Computed values

At the DFT (PBEsol) level, the band of the antisymmetric deformation of CH3 bonded to O (6 modes per cell) at the reacting site before the step O-Hf(OMe)3* → O-HfH(OMe)2* + H2C=O (earlier: Hf(OMe)4 monomer binds at O-H and loses OMe as MeOH) on OH-terminated α-cristobalite SiO₂(101) with 4.9 single Si-OH groups per nm² (lateral cell size 1.6 nm²) (remark: such values missed their lab check in r2SCAN+rVV10) shows an intensity-weighted harmonic frequency ΣI_iω_i/ΣI_i of 1423 cm⁻¹.